Calculated properties

[rev-vdW-DF2] MoO2I2 adspecies on the Si termination of tetragonal MoSi2(112) (remark: the surface itself rearranges; some starts fell apart, so it may be short-lived): shortest interfacial Mo–Si bond, adsorbate Mo to surface Si = 2.49 Å, shortest Mo_ads–Mo_surf distance = 3.09 Å, shortest interfacial I–Si bond, adsorbate I to surface Si = 2.62 Å, shortest interfacial O–Si bond, adsorbate O to surface Si = 1.67 Å, shortest interfacial O–Mo bond, adsorbate O to surface Mo = 2.12 Å, r_max(Mo–I), adsorbate-internal bonds = 2.93 Å
[rev-vdW-DF2] Mo(CH3C(CH2)(CH3)N) on the Si-terminated Mo5Si3(110) surface: shortest interfacial Mo–Si bond, adsorbate Mo to surface Si = 2.42 Å, shortest Mo_ads–Mo_surf distance = 2.79 Å, shortest interfacial N–Mo bond, adsorbate N to surface Mo = 2.06 Å, Mo–C bond length in the adsorbate = 2.13 Å, carbon–carbon bond length in the adsorbate = 1.53 Å, Mo–N bond length in the adsorbate = 2.25 Å